Within r2SCAN+D4, S53 W26 (P1) is found to have a ρ of 7.12 g/cm^3.
Ge1 S1 Se3 (P3_1) was studied in r2SCAN+rVV10, where its ρ equals 4.02 g/cm^3, its energy relative to competing phases equals 45 meV/atom and its cohesion energy equals 3.21 eV/atom.
Within r²SCAN, Ca1 Mg1 Te2 (R-3m) is found to have a ρ of 4.52 g/cm^3 and a cohesion energy of 3.52 eV/atom.
Within r²SCAN, Al2 Si2 Sn1 (P2) is found to have a ρ of 3.68 g/cm^3, an energy relative to competing phases of 82 meV/atom, a cohesion energy of 3.87 eV/atom and a N(E_F) of 0.25 per eV per atom.
Mg2 Nb3 W5 (R-3m) was studied in r²SCAN, where its ρ equals 12.21 g/cm^3, its energy relative to competing phases equals 362 meV/atom, its cohesion energy equals 5.94 eV/atom and its N(E_F) equals 0.74 per eV per atom.
Within r2SCAN+rVV10, In2 Pd1 Se6 Si1 (P-1) is found to have a ρ of 5.54 g/cm^3, an energy relative to competing phases of 55 meV/atom and a cohesion energy of 3.59 eV/atom.
Within r2SCAN+rVV10, Bi2 Cd2 K1 Na3 O1 (Immm) is found to have a ρ of 5.78 g/cm^3, a cohesion energy of 2.33 eV/atom and a N(E_F) of 0.05 per eV per atom.
Within r2SCAN+rVV10, Bi1 In3 Te6 (P-31m) is found to have a ρ of 5.99 g/cm^3, an energy relative to competing phases of 29 meV/atom and a cohesion energy of 2.90 eV/atom.
Au1 F2 Sb1 (P1) was studied in r2SCAN+rVV10, where its ρ equals 8.36 g/cm^3, its energy relative to competing phases equals 56 meV/atom, its cohesion energy equals 3.72 eV/atom and its N(E_F) equals 0.12 per eV per atom.
Within r²SCAN, MgTi2Au (Pmmm) is found to have a ρ of 7.64 g/cm^3, an energy relative to competing phases of 63 meV/atom, a cohesion energy of 3.97 eV/atom and a N(E_F) of 0.67 per eV per atom.
Within r²SCAN, FeRe2N3 (P4/mmm) is found to have a ρ of 12.27 g/cm^3, a cohesion energy of 5.73 eV/atom and a N(E_F) of 0.331 per eV per atom.
Li1 Sm2 Te5 Y1 (C2/m) was studied in r²SCAN, where its ρ equals 5.69 g/cm^3 and its energy relative to competing phases equals 11 meV/atom.
Hf1 K5 N1 O3 (P-1) was studied in r²SCAN, where its ρ equals 2.73 g/cm^3, its energy relative to competing phases equals 39 meV/atom and its cohesion energy equals 4.03 eV/atom.
CoTe2 (Pbca) was studied in r2SCAN+rVV10, where its ρ equals 8.02 g/cm^3, its energy relative to competing phases equals 16 meV/atom, its cohesion energy equals 3.51 eV/atom and its N(E_F) equals 0.23 per eV per atom. In the lab, CoTe2 (marcasite, Pnnm) shows a density of 8 g/cm³ (from X-ray cell) and a cohesive energy of 3.1 eV per atom (atomization enthalpy at 298 K, emf cell).
As1 Sc1 Se2 V1 (R-3m) was studied in r2SCAN+rVV10, where its ρ equals 5.13 g/cm^3, its energy relative to competing phases equals 110 meV/atom, its cohesion energy equals 4.76 eV/atom and its N(E_F) equals 0.14 per eV per atom.
FeGaB (Cmmm) was studied in r²SCAN, where its ρ equals 6.87 g/cm^3, its energy relative to competing phases equals 30 meV/atom, its cohesion energy equals 4.71 eV/atom and its N(E_F) equals 0.21 per eV per atom.
Cr2 O6 Sb1 (P4_2/mnm) was studied in r2SCAN+U, where its ρ equals 5.75 g/cm^3, its energy relative to competing phases equals 8 meV/atom and its N(E_F) equals 0.25 per eV per atom.
Gd2 O5 Sr2 (R-3m) was studied in r²SCAN, where its ρ equals 6.75 g/cm^3, its energy relative to competing phases equals 18 meV/atom and its cohesion energy equals 6.24 eV/atom.
Within r2SCAN+rVV10, Cu1 N1 O6 W1 (P-1) is found to have a ρ of 5.63 g/cm^3, an energy relative to competing phases of 44 meV/atom and a cohesion energy of 5.09 eV/atom.
BaCo2RuO5 (P1) was studied in r2SCAN+U, where its ρ equals 6.17 g/cm^3 and its energy relative to competing phases equals 59 meV/atom.
As3 Fe2 Ta1 (I4/mmm) was studied in r2SCAN+rVV10, where its ρ equals 8.63 g/cm^3, its energy relative to competing phases equals 297 meV/atom, its cohesion energy equals 4.59 eV/atom and its N(E_F) equals 0.52 per eV per atom.
Within r2SCAN+rVV10, C1 La1 Mn1 (P4/nmm) is found to have a ρ of 6.54 g/cm^3, an energy relative to competing phases of 52 meV/atom, a cohesion energy of 5.31 eV/atom and a N(E_F) of 0.65 per eV per atom.
Within r2SCAN+U, Cr1 In2 O3 (P2_1/c) is found to have a ρ of 6.06 g/cm^3, an energy relative to competing phases of 69 meV/atom and a N(E_F) of 0.04 per eV per atom.
Within r²SCAN, Ga1 Mn3 Pd2 (C2/m) is found to have a ρ of 8.26 g/cm^3, an energy relative to competing phases of 60 meV/atom, a cohesion energy of 3.84 eV/atom and a N(E_F) of 0.38 per eV per atom.
Within r²SCAN, Br1 Gd1 I1 (R3m) is found to have a ρ of 5.76 g/cm^3, an energy relative to competing phases of 12 meV/atom and a cohesion energy of 3.94 eV/atom.
Fe3 Ni8 (C2/m) was studied in r²SCAN, where its ρ equals 8.85 g/cm^3, its energy relative to competing phases equals 33 meV/atom, its cohesion energy equals 4.75 eV/atom and its N(E_F) equals 0.81 per eV per atom.
Ir2 Mn1 O5 (C2/m) was studied in r2SCAN+U, where its ρ equals 9.88 g/cm^3, its energy relative to competing phases equals 79 meV/atom and its N(E_F) equals 0.38 per eV per atom.
Bi1 Ir1 Se5 Y1 (C2/m) was studied in r2SCAN+rVV10, where its ρ equals 7.76 g/cm^3, its energy relative to competing phases equals 133 meV/atom and its cohesion energy equals 4.34 eV/atom.
Within r²SCAN, Ga3 Lu1 O6 (P2_1/c) is found to have a ρ of 6.84 g/cm^3, an energy relative to competing phases of 76 meV/atom and a cohesion energy of 5.47 eV/atom.
N6 Si1 W3 (P31m) was studied in r²SCAN, where its ρ equals 10.25 g/cm^3, its energy relative to competing phases equals 16 meV/atom, its cohesion energy equals 6.45 eV/atom and its N(E_F) equals 0.01 per eV per atom.
BaV10O17 (C2/c) was studied in r2SCAN+U, where its ρ equals 5.03 g/cm^3 and its energy relative to competing phases equals -3 meV/atom.
La4 O9 Y2 (C2/m) was studied in r²SCAN, where its ρ equals 6.10 g/cm^3, its energy relative to competing phases equals 20 meV/atom and its cohesion energy equals 7.03 eV/atom.